DFT results

According to DFT-HSE06, an O vacancy near the interface of orthorhombic Hf0.5Zr0.5O2(100) on amorphous Al2O3 (2.9 Å into the amorphous Al2O3 from interface 2, at a site bonded to 3 Al, Fermi level at the VBM of orthorhombic Hf0.5Zr0.5O2, against O2 molecules) (remark: one site in one model; not checked against measurements) has a formation energy (q = +1) of 1.87 eV and a formation energy (q = 0) of 5.77 eV.
According to RPBE//rev-vdW-DF2, Al(C2H5)2Cp adsorbed on Al/Cu-terminated η2-CuAl(001) (axes b < c < a) (remark: the same calculation in rev-vdW-DF2 missed its lab check; an adsorbate's ring lies on the surface, and has nearly left its metal) has a formation energy (against Al(C2H5)2Cp(g)) of 0.14 eV and a formation energy E_f with respect to solid aluminum and gaseous CH4 and H2 of 9.88 eV.
According to optB88-vdW//rev-vdW-DF2, a CH2CCH surface species on tetragonal MoSi2(110) with Mo and Si in the outermost layer (remark: the same calculation in rev-vdW-DF2 missed its lab check) has a formation energy (reference species: CH4(g), H2(g)) of 2.67 eV.
According to HISS, interstitial O in the HfO2/Si(001) interface region (0.6 Å into the Si from interface 2, the lower (001) face of Si against HfO2, bonded to 2 Si at charge 0, bonded to 1 Hf + 1 Si at charge -2, Fermi level at the VBM of Si, against O2 molecules) (remark: one site in one model; includes a wider rearrangement of the stack; its rebonding leaves an atom further out short of a bond; the defect moves or rebonds away from this site; its depth differs with its charge; not checked against measurements) has a formation energy (q = -1) of -2.21 eV.